DFT results

compound, space group, functional, result
Na2Nb4O19Se4, P-1, r2SCAN shifted to the HSE06 gap, refractive index at long wavelengths 1.99; electronic permittivity 3.98; refractive index at 589 nm 2.05; birefringence at long wavelengths 0.073; birefringence at 589 nm 0.080; Abbe number 23
K2Na2Se4Th, C2/m, r2SCAN+rVV10 shifted to the HSE06 gap, refractive index at long wavelengths 2.06; electronic permittivity 4.24; refractive index at 589 nm 2.19; birefringence at long wavelengths 0.118; birefringence at 589 nm 0.157; Abbe number 11
Co3F12K4, C2/m, r2SCAN+U shifted to the HSE06 gap, refractive index at long wavelengths 1.55; electronic permittivity 2.39; refractive index at 589 nm 1.57; birefringence at long wavelengths 0.032; birefringence at 589 nm 0.033; onset of direct absorption at 1 per μm 3.86 eV
AgAl2ITe3, Cm, r2SCAN+rVV10 shifted to the HSE06 gap, refractive index at long wavelengths 2.52; electronic permittivity 6.33; refractive index at 589 nm 2.74; birefringence at long wavelengths 0.027; birefringence at 589 nm 0.047; onset of direct absorption at 1 per μm 2.46 eV
F6PbSn, R-3, r2SCAN shifted to the HSE06 gap, refractive index at long wavelengths 1.55; electronic permittivity 2.40; refractive index at 589 nm 1.57; birefringence at long wavelengths 0.013; birefringence at 589 nm 0.013; Abbe number 45
BiHgITe, P3m1, r2SCAN+rVV10 shifted to the HSE06 gap, refractive index at long wavelengths 3.16; electronic permittivity 9.98; refractive index at 589 nm 4.18; birefringence at long wavelengths 0.100; birefringence at 589 nm 0.110; onset of direct absorption at 1 per μm 1.78 eV
C14H24CuN2O10S4, P-1, r2SCAN+rVV10 shifted to the HSE06 gap, refractive index at long wavelengths 1.65; electronic permittivity 2.72; refractive index at 589 nm 1.67; birefringence at long wavelengths 0.141; birefringence at 589 nm 0.153; Abbe number 44
FeK2O4Sr, I-4, r2SCAN+U shifted to the HSE06 gap, refractive index at long wavelengths 1.83; electronic permittivity 3.36; refractive index at 589 nm 1.91; birefringence at long wavelengths 0.210; birefringence at 589 nm 0.263; Abbe number 12
Cl8HgMn3, R-3m, r2SCAN+U+rVV10 shifted to the HSE06 gap, refractive index at long wavelengths 1.87; electronic permittivity 3.50; refractive index at 589 nm 1.91; birefringence at long wavelengths 0.060; birefringence at 589 nm 0.066; Abbe number 32
K2LiCrH6, P-3m1, r2SCAN shifted to the HSE06 gap, refractive index at long wavelengths 1.66; electronic permittivity 2.76; refractive index at 589 nm 1.70; birefringence at long wavelengths 0.053; birefringence at 589 nm 0.060; Abbe number 28
C12H12O2S, P1, r2SCAN+rVV10 shifted to the HSE06 gap, refractive index at long wavelengths 1.78; electronic permittivity 3.17; refractive index at 589 nm 1.83; birefringence at long wavelengths 0.141; birefringence at 589 nm 0.164; Abbe number 19
BaGe2N2O2, Pbcn, r2SCAN shifted to the HSE06 gap, refractive index at long wavelengths 1.95; electronic permittivity 3.82; refractive index at 589 nm 1.99; birefringence at long wavelengths 0.029; birefringence at 589 nm 0.031; Abbe number 39
KNaO, P4/nmm, r2SCAN shifted to the HSE06 gap, refractive index at long wavelengths 1.67; electronic permittivity 2.80; refractive index at 589 nm 1.71; birefringence at long wavelengths 0.027; birefringence at 589 nm 0.028; Abbe number 24
O6TeZn3, C2/c, r2SCAN shifted to the HSE06 gap, refractive index at long wavelengths 1.91; electronic permittivity 3.65; refractive index at 589 nm 1.95; birefringence at long wavelengths 0.035; birefringence at 589 nm 0.033; Abbe number 31
Cs2Se4SiZn, Fddd, r2SCAN+rVV10 shifted to the HSE06 gap, refractive index at long wavelengths 2.08; electronic permittivity 4.33; refractive index at 589 nm 2.16; birefringence at long wavelengths 0.114; birefringence at 589 nm 0.126; Abbe number 19
Li8Na2O44U11W2, P-1, r2SCAN shifted to the HSE06 gap + SOC, refractive index at long wavelengths 2.04; electronic permittivity 4.18; refractive index at 589 nm 2.11; birefringence at long wavelengths 0.052; birefringence at 589 nm 0.055; Abbe number 20
K2AgSb, Cmcm, r2SCAN+rVV10 shifted to the HSE06 gap, refractive index at long wavelengths 2.65; electronic permittivity 7.04; refractive index at 589 nm 3.44; birefringence at long wavelengths 0.500; birefringence at 589 nm 0.897; onset of direct absorption at 1 per μm 2.16 eV
AgCsO6P2, P2_1/c, r2SCAN shifted to the HSE06 gap, refractive index at long wavelengths 1.61; electronic permittivity 2.60; refractive index at 589 nm 1.63; birefringence at long wavelengths 0.018; birefringence at 589 nm 0.019; Abbe number 68
HoPS4, I41/acd, r2SCAN shifted to the HSE06 gap, refractive index at long wavelengths 2.37; electronic permittivity 5.60; refractive index at 589 nm 2.48; birefringence at long wavelengths 0.051; birefringence at 589 nm 0.059; Abbe number 17
F5O2Y3, Pnma, r2SCAN shifted to the HSE06 gap, refractive index at long wavelengths 1.68; electronic permittivity 2.84; refractive index at 589 nm 1.70; birefringence at long wavelengths 0.029; birefringence at 589 nm 0.030; Abbe number 68
CaGe6Na2O14, C2, r2SCAN shifted to the HSE06 gap, refractive index at long wavelengths 1.74; electronic permittivity 3.02; refractive index at 589 nm 1.76; birefringence at long wavelengths 0.049; birefringence at 589 nm 0.051; Abbe number 49
AlH6Li2Na, R3, r2SCAN shifted to the HSE06 gap, refractive index at long wavelengths 1.79; electronic permittivity 3.21; refractive index at 589 nm 1.84; birefringence at long wavelengths 0.000; birefringence at 589 nm 0.000; Abbe number 25
BiPuRb2Se4, P2/m, r2SCAN+rVV10 shifted to the HSE06 gap, refractive index at long wavelengths 2.47; electronic permittivity 6.11; refractive index at 589 nm 2.67; birefringence at long wavelengths 0.254; birefringence at 589 nm 0.393; onset of direct absorption at 1 per μm 2.43 eV
H4NO8V3, P2_1/m, r2SCAN+rVV10 shifted to the HSE06 gap, refractive index at long wavelengths 2.15; electronic permittivity 4.61; refractive index at 589 nm 2.24; birefringence at long wavelengths 0.185; birefringence at 589 nm 0.236; Abbe number 16